compound & space group & functional & bulk modulus K [GPa] \\
\hline
Ti$_{6}$AuPd & Pm$\bar{3}$ & DFT-PBEsol & 151 \\